Simulation summary

Q: What does DFT (LDA) give for the (010) facet of orthorhombic CaTi2N3 (#71) (slab thickness = 6.2 Å) (remark: doubtful: it includes the strain energy of another functional's geometry)?
A: The surface energy per unit area is 1.6 J/m².